DFT results

Within PBE, RbLaSn2O6 (space group P4/mmm) is found to have a lowest optical phonon at the zone centre (negative if imaginary) of -36.84 cm⁻¹.